Computed values

When LaNi in Cmcm is calculated with phonons alone in PBEsol, at 300 K, the electron λ_mfp(300 K) is 3.5 nm.